DFT results

Ta2NbN3 [R32] by PBEsol (remark: doubtful: it includes the strain energy of another functional's geometry) → energy of mixing ΔE_mix (reference states: TaN and NbN, both in space group P-6m2) -2.811 meV atom⁻¹